Calculated properties

formula & space group & functional & formation energy [eV per atom] \\
\hline
CoPdOSe & #160 & GGA-PBEsol & -0.37 \\